r²SCAN+rVV10 run on Ca2NbO4 (space group Pbam, no. 55) finished: magnetic moment per atom = 0.0 μ_B/atom
r²SCAN+U run on Y24Cu7RuO48 (space group P1, no. 1) (remark: the magnetic order is undecided) finished: magnetic moment per atom = 0.1 μ_B/atom
r²SCAN run on Cu2SiSeS2 (space group Cmc21) finished: magnetic moment per atom = 0.0 μ_B/atom
r²SCAN run on Sr4BiTaV6O22 (space group P1) (remark: the magnetic order is undecided) finished: magnetic moment per atom = 0.1 μ_B/atom
r²SCAN run on La6Rh3Pt (space group P2_1/m, no. 11) finished: magnetic moment per atom = 0.0 μ_B/atom
r²SCAN run on Y2Co2Ga (space group Immm, no. 71) finished: magnetic moment per atom = 0.5 μ_B/atom
r²SCAN run on Ca3Ga2Sn2 (space group Immm, no. 71) finished: magnetic moment per atom = 0.0 μ_B/atom
DFT-LDA run on Mo (space group Im-3m) finished: magnetic moment per atom = 0.0 μ_B/atom